First-principles data

formation of Ti(OH)3(NH2) and TiF3(OH) from H2O and Ti(OH)3(NHTiF3) in aqueous solution, undissociated molecules at 1 mol/L in pure water, no explicit solvent
functional: PBE0-D3(BJ)/SMD//B3LYP-D4
remark: checked against only a few measurements
G(products) − G(reactants) at 25 °C: -79.9 kJ/mol

aqueous reaction HF + H12OSi6 (SMILES O[SiH]1[SiH2][SiH2][SiH2][SiH2][SiH2]1) → SiHF(OH)(SiH2SiH2SiH2SiH2SiH3), undissociated molecules at 1 mol/L in pure water, no explicit solvent
functional: DLPNO-CCSD(T)/CBS//B3LYP-D4 plus ωB97M-V/SMD solvation
remark: checked against only a few measurements; the continuum hydrates HF too weakly
G(products) − G(reactants) at 25 °C: -102.9 kJ/mol

formation of SiH3(CH3) and SiF3(ONH2) from SiF3(CH2SiH3) and NH2OH in aqueous solution, undissociated molecules at 1 mol/L in pure water, no explicit solvent
functional: ωB97M-V/SMD//B3LYP-D4
remark: checked against only a few measurements
G(products) − G(reactants) at 25 °C: -63.6 kJ/mol
Δ_rE (electronic): -62.0 kJ/mol

the aqueous reaction H3PO4 + Ti(OH)3(NHTiF3) → TiF3(OP(O)(OH)2) + Ti(OH)3(NH2), undissociated molecules at 1 mol/L in pure water, no explicit solvent
functional: LC-ωPBE-D3(BJ)/SMD//B3LYP-D4
remark: checked against only a few measurements
G(products) − G(reactants) at 25 °C: -84.4 kJ/mol

formation of CH3(NH2) and SiF4 from HF and SiF3(CH2NH2) in aqueous solution, undissociated molecules at 1 mol/L in pure water, no explicit solvent
functional: ωB97M-V/SMD//B3LYP-D4
remark: checked against only a few measurements; the continuum hydrates HF too weakly
G(products) − G(reactants) at 25 °C: -116.0 kJ/mol
Δ_rE (electronic): -115.4 kJ/mol

aqueous process that converts HCl + Sc(OH)2(NHScF(OH)(H2O))(H2O) to Sc(OH)2(NH2)(H2O) + ScFCl(OH)(H2O), undissociated molecules at 1 mol/L in pure water, no explicit solvent
functional: LC-ωPBE-D3(BJ)/SMD//B3LYP-D4
remark: checked against only a few measurements
G(products) − G(reactants) at 25 °C: -109.3 kJ/mol

aqueous reaction between SiF3(Si(GeH3)3) and H2O yielding SiF3(OH) plus SiH(GeH3)3, undissociated molecules at 1 mol/L in pure water, no explicit solvent
functional: PBE0-D3(BJ)/SMD//B3LYP-D4
remark: checked against only a few measurements
G(products) − G(reactants) at 25 °C: -85.0 kJ/mol

transformation of H3PO4 plus SiH(OH)(GeH3)2 into H2O plus P(O)(OH)2(OSiH(GeH3)2) under aqueous conditions, undissociated molecules at 1 mol/L in pure water, no explicit solvent
functional: DLPNO-CCSD(T)/CBS//B3LYP-D4 plus ωB97M-V/SMD solvation
remark: checked against only a few measurements
G(products) − G(reactants) at 25 °C: 1.6 kJ/mol